First-principles data

- HfTiNbCu (P4mm, tetragonal): SevenNet-l3i5 (machine-learned potential) (remark: doubtful: it relaxed to a cell whose proportions differ from the given one's by over 8%; without LO-TO splitting) ω<sub>max</sub>(Γ) 215 1/cm